{"compound": "TaNi2 on 6H-SiC(0001)", "method": "r²SCAN with HSE06 band edges", "remark": "this method failed its lab check", "electron Schottky barrier [eV]": 1.31, "hole Schottky barrier [eV]": 1.60}
{"compound": "Fm-3m HoAs(100) on Pm-3n W(100)", "method": "r²SCAN+rVV10", "interfacial work of separation [J/m²]": 2.58, "minimum distance across the interface d_min [Å]": 2.52, "Φ(HoAs) − Φ(W) [eV]": -1.13}
{"compound": "InBr(110) [Cmcm] covered by Ag2O(110) [Pn-3m]", "method": "r²SCAN+rVV10 with HSE06 band edges", "valence-band edge of Ag2O above that of InBr [eV]": -0.72, "conduction-band edge of Ag2O above that of InBr [eV]": -1.00}
{"compound": "Ru2Si on diamond(110)", "method": "r²SCAN with HSE06 band edges", "remark": "this method failed its lab check", "electron Schottky barrier [eV]": 4.59, "hole Schottky barrier [eV]": 0.71}
{"compound": "Ti5Si3 contact to c-BN(001)", "method": "r²SCAN with HSE06 band edges", "remark": "this method failed its lab check", "electron Schottky barrier [eV]": 2.86, "hole Schottky barrier [eV]": 2.92}
{"compound": "film of SrSn(111) [Cmcm] on BaSrTi2O6(100) [I4mm] [perovskite (110)]", "method": "r²SCAN+rVV10", "minimum distance across the interface d_min [Å]": 2.44, "interfacial dipole [eV]": -0.35}
{"compound": "MoTe2 monolayer contacted by graphite", "method": "r²SCAN+rVV10 with HSE06 band edges", "remark": "this method failed a lab check: a barrier's change between two contacts, against spectra", "electron Schottky barrier [eV]": 0.882, "hole Schottky barrier [eV]": 0.494}
{"compound": "a-Al2O3 with an AuSn overlayer", "method": "r²SCAN with HSE06 band edges", "remark": "a learned potential made the glass; doubtful", "hole Schottky barrier [eV]": 4.132}
{"compound": "film of V3Sn(100) [Pm-3n] on TiSi2(111) [Fddd]", "method": "r²SCAN+rVV10", "interfacial work of separation [J/m²]": 3.59, "minimum distance across the interface d_min [Å]": 2.34, "Φ(V3Sn) − Φ(TiSi2) [eV]": -0.95}
{"compound": "2D heterostructure CdPSe3/MoSi2N4", "method": "r²SCAN+rVV10 with HSE06 band edges", "conduction-band edge of CdPSe3 above that of MoSi2N4 [eV]": -0.258}
{"compound": "a-Sc0.6Zr0.4O1.46N0.16/GaN insulator-semiconductor interface", "method": "r²SCAN with hybrid band edges", "remark": "a learned potential made the glass", "valence band offset (VBO, barrier for holes from GaN into Sc0.6Zr0.4O1.46N0.16) [eV]": 0.15}
{"compound": "Pb(001) bonded to Li3PO4(110)", "method": "r²SCAN+rVV10", "interfacial spacing d [Å]": 2.94}
{"compound": "a-ZrO2 with a PtY overlayer", "method": "r2SCAN", "remark": "a learned potential made the glass", "vacuum work function of the electrode cleaved from the insulator [eV]": 3.077, "work of adhesion Wad for rigid separation [J/m²]": 3.072}
{"compound": "Im-3m K(110) on Cm B4C(010)", "method": "r²SCAN+rVV10", "minimum distance across the interface d_min [Å]": 2.81, "interfacial dipole [eV]": -2.09}
{"compound": "YGe contact to ZnTe(110)", "method": "r²SCAN with HSE06 band edges", "remark": "this method failed its lab check", "electron Schottky barrier [eV]": 1.01, "hole Schottky barrier [eV]": 0.94}
{"compound": "crystalline Nb3Mo on amorphous Al2O3 with 7 O/nm² between them", "method": "r²SCAN with HSE06 band edges", "remark": "a learned potential made the glass; doubtful", "hole Schottky barrier [eV]": 4.47}